DFT results

With DFT (LDA), we obtain for lead incorporated on the antimony sublattice (Pb(Sb)) in tetragonal AgCuSb (space group P4/nmm) (1 out of 8) (remark: doubtful: it includes the strain energy of another functional's geometry) a ΔE_sub of 0.27 eV.

Calculations on germanium incorporated on the phosphorus sublattice (Ge(P)) (site 1 of 3) in monoclinic Ga6Al2N5P3 (space group Pm) (1 out of 6) with WC (remark: doubtful: it includes the strain energy of another functional's geometry) yield a ΔE_sub of 1.35 eV.

Calculations on lead incorporated on the magnesium sublattice (Pb(Mg)) (next to 8 Pt and 4 Zn) in monoclinic ordered Mg0.75Zn0.25Pt (space group C2/m) (1 out of 12) with DFT-r2SCAN yield a ΔE_sub of 2.28 eV.

Calculations on indium incorporated on the palladium sublattice (In(Pd)) in rhombohedral PtPd3Al3Ge (space group R3) (1 out of 12) with DFT-PBEsol yield a ΔE_sub of 3.22 eV.

With DFT (LDA), we obtain for indium incorporated on the zirconium sublattice (In(Zr)) in polar orthorhombic ZrO2 (1 out of 8) (remark: doubtful: it includes the strain energy of another functional's geometry) a ΔE_sub of 8.00 eV.

Calculations on silver incorporated on the niobium sublattice (Ag(Nb)) in fergusonite YNbO4 (space group C2/c) (1 out of 4) with mBEEF (remark: doubtful: it includes the strain energy of another functional's geometry) yield a ΔE_sub of 13.20 eV.

With HSE06+D3(BJ), we obtain for Te substituting for S (next to 2 Sn and 1 Zr) in ZrTiSn2S8 (space group P2/m) (1 in 16) a ΔE_sub of 1.14 eV.

Calculations on niobium incorporated on the hafnium sublattice (Nb(Hf)) in tetragonal HfTiInAl (space group P4mm) (1 out of 8) with DFT-PBEsol yield a ΔE_sub of 0.18 eV.

Calculations on silicon incorporated on the arsenic sublattice (Si(As)) (7-fold site) in orthorhombic CaAs2 (space group Pnma) (1 out of 16) with DFT-PBEsol yield a ΔE_sub of 0.81 eV.

Calculations on indium incorporated on the boron sublattice (In(B)) in tetragonal RbBC4N4 (space group I4_1/a) (1 out of 4) with DFT-PBEsol yield a ΔE_sub of 2.26 eV.

Calculations on cadmium incorporated on the gallium sublattice (Cd(Ga)) in tetragonal BaZn3Ga4 (space group P4/mmm) (1 out of 16) with BEEF-vdW (remark: doubtful: it includes the strain energy of another functional's geometry) yield a ΔE_sub of 0.33 eV.

Calculations on tin incorporated on the arsenic sublattice (Sn(As)) (site 2 of 2) in tetragonal ordered InAs0.75Sb0.25 (space group P-4m2) (1 out of 12) with DFT-HSE06 (remark: doubtful: it includes the strain energy of another functional's geometry) yield a ΔE_sub of 1.67 eV.

With DFT-r2SCAN, we obtain for titanium incorporated on the zirconium sublattice (Ti(Zr)) (next to 4 Au, 4 In and 4 Zr) in tetragonal Zr3Au2In (space group P4/mmm) (1 out of 12) a ΔE_sub of 0.44 eV.

Calculations on arsenic incorporated on the aluminum sublattice (As(Al)) in tetragonal RuAl2 (space group I4/mmm) (1 out of 18) with DFT-PBEsol (remark: doubtful) yield a ΔE_sub of 1.22 eV.

Calculations on Cd substituting for Hg (9-fold site) in CsHg (space group P-1) (1 in 16) with DFT-r2SCAN yield a ΔE_sub of 0.44 eV.

With N12, we obtain for germanium incorporated on the tantalum sublattice (Ge(Ta)) in monoclinic Ba2BiTaO6 (1 out of 4) (remark: doubtful: it includes the strain energy of another functional's geometry) a ΔE_sub of 5.73 eV.

With vdW-DF3-opt2, we obtain for niobium incorporated on the hafnium sublattice (Nb(Hf)) in orthorhombic BaPbHf2O6 (space group Amm2) (1 out of 6) (remark: doubtful: it includes the strain energy of another functional's geometry) a ΔE_sub of 3.34 eV.

With vdW-DF-cx, we obtain for V substituting for W in Rb3NaW2O8 (space group P-3m1) (1 in 6) (remark: doubtful: it includes the strain energy of another functional's geometry) a ΔE_sub of 1.34 eV.

Calculations on tungsten incorporated on the titanium sublattice (W(Ti)) (12-fold site) in trigonal Ti6MnP2 (space group P31m) (1 out of 18) with DFT-HSE06 (remark: doubtful: the cells may differ in a second way, such as a distortion that only some of them made, so their differences needn't come from the stated change) yield a ΔE_sub of 0.10 eV.

Calculations on manganese incorporated on the chromium sublattice (Mn(Cr)) in tetragonal Ta2CrB2 (space group P4/mbm) (1 out of 6) with DFT-PBEsol yield a ΔE_sub of -0.02 eV.

With DFT-PBEsol, we obtain for Cu substituting for Mn in Sr2MnTe2F2 (space group P-4m2) (1 in 4) a ΔE_sub of 0.33 eV.

With DFT-HSE06, we obtain for niobium incorporated on the silicon sublattice (Nb(Si)) in tetragonal FeSi2 (1 out of 16) (remark: doubtful: it includes the strain energy of another functional's geometry) a ΔE_sub of 1.58 eV.

Calculations on titanium incorporated on the lithium sublattice (Ti(Li)) (site 2 of 2) in Föppl-structure LiO (1 out of 16) with DFT-PBEsol (remark: doubtful) yield a ΔE_sub of -5.02 eV.

With DFT-PBEsol, we obtain for germanium incorporated on the niobium sublattice (Ge(Nb)) in cubic BaNbO3 (1 out of 8) (remark: doubtful) a ΔE_sub of 4.06 eV.

With DFT-r2SCAN, we obtain for carbon incorporated on the arsenic sublattice (C(As)) (site 1 of 4) in monoclinic Ga2AlBAs4 (space group Cm) (1 out of 36) (remark: doubtful) a ΔE_sub of 1.67 eV.

With MS-B86bl, we obtain for tungsten incorporated on the titanium sublattice (W(Ti)) (site 1 of 4) in tetragonal Ti8CN4 (space group P-4m2) (1 out of 16) (remark: doubtful: it includes the strain energy of another functional's geometry) a ΔE_sub of 1.83 eV.

Calculations on N substituting for C (site 1 of 3) in Zr6C5O (space group C2/m) (1 in 20) with PET-OMAD-S (machine-learned potential) yield a ΔE_sub of -2.14 eV.

With DFT-r2SCAN, we obtain for Mg substituting for Na in NaLiBa2H6 (space group P4/mmm) (1 in 4) a ΔE_sub of 0.22 eV.

Calculations on lanthanum incorporated on the strontium sublattice (La(Sr)) in monoclinic SrSb2 (space group P2_1/m) (1 out of 8) with DFT-r2SCAN (remark: doubtful: it includes the strain energy of another functional's geometry) yield a ΔE_sub of -0.25 eV.

With PET-OMat-S (machine-learned potential), we obtain for palladium incorporated on the iridium sublattice (Pd(Ir)) in cubic VIrAl2 (space group Fm-3m) (1 out of 8) a ΔE_sub of 0.44 eV.

With r²SCAN+D3(BJ)-ATM, we obtain for hafnium incorporated on the molybdenum sublattice (Hf(Mo)) in trigonal Mo2C (space group P-31m) (1 out of 18) (remark: doubtful) a ΔE_sub of -1.38 eV.

Calculations on zinc incorporated on the cadmium sublattice (Zn(Cd)) in trigonal YbCdGe (space group P31m) (1 out of 9) with MACE-MPA-0 (machine-learned potential) yield a ΔE_sub of -0.01 eV.